{"formula": "amorphous Ga-Zn-O with Ga:Zn = 5:1", "case": "Ga atom (neighbours O at 1.83, 1.85 and 1.95 Å; nearest metal Ga at 3.02 Å; 1.55 Å from the defect) with the most spin in its sphere at an O vacancy (charge +1; the missing O was bonded to 3 Ga and 1 Zn; nearest metals Ga at 1.6 Å, Zn at 2.2 Å, Ga at 2.5 Å, Ga at 2.5 Å and Ga at 3.2 Å)", "xc": "DFT-r2SCAN", "remark": "not checked against measurements; a learned potential made the glass; this method's Ga and In couplings were 30 to 70% too small in two measured radicals; the isotropic part lacks core polarization; this form is never the stable one in HSE06", "isotropic component of the ⁶⁹Ga hyperfine coupling tensor [MHz]": 3383, "smallest-magnitude principal value of the ⁶⁹Ga hyperfine tensor [MHz]": 3305, "intermediate-magnitude principal component of the gallium-69 hyperfine interaction [MHz]": 3306, "principal ⁶⁹Ga hyperfine coupling constant of largest magnitude [MHz]": 3538}
{"formula": "amorphous-phase Ga2O3", "case": "Ga atom (neighbours O at 1.82, 1.84, 1.88 and 1.88 Å; nearest metal Ga at 3.11 Å; 4.18 Å from the defect) at an O vacancy (charge +1; the missing O was bonded to 3 Ga; nearest metals Ga at 1.7 Å, Ga at 2.5 Å, Ga at 2.6 Å, Ga at 3.6 Å and Ga at 3.6 Å)", "xc": "DFT-r2SCAN", "remark": "not checked against measurements; a learned potential made the glass; this method's Ga and In couplings were 30 to 70% too small in two measured radicals; the isotropic part lacks core polarization; this form is never the stable one in HSE06", "isotropic component of the ⁶⁹Ga hyperfine coupling tensor [MHz]": 83.0, "smallest-magnitude principal value of the ⁶⁹Ga hyperfine tensor [MHz]": 80.2, "intermediate-magnitude principal component of the gallium-69 hyperfine interaction [MHz]": 80.6, "principal ⁶⁹Ga hyperfine coupling constant of largest magnitude [MHz]": 88.3}
{"formula": "amorphous InGaZnO4 of low density (5.24 g/cm³)", "case": "Ga atom (neighbours O at 1.85, 1.86 and 1.87 Å; nearest metal Ga at 2.95 Å; 1.8 Å from the defect) with the most spin in its sphere at an O vacancy (charge +1; the missing O was bonded to 1 Ga and 3 Zn; nearest metals Ga at 1.8 Å, Zn at 2.5 Å, Zn at 2.5 Å, Zn at 2.7 Å and Zn at 3.7 Å)", "xc": "LAK on r2SCAN geometries", "remark": "not checked against measurements; a learned potential made the glass; the isotropic part lacks core polarization; this form is never the stable one in HSE06", "isotropic component of the ⁶⁹Ga hyperfine coupling tensor [MHz]": 2653, "smallest-magnitude principal value of the ⁶⁹Ga hyperfine tensor [MHz]": 2574, "intermediate-magnitude principal component of the gallium-69 hyperfine interaction [MHz]": 2575, "principal ⁶⁹Ga hyperfine coupling constant of largest magnitude [MHz]": 2809}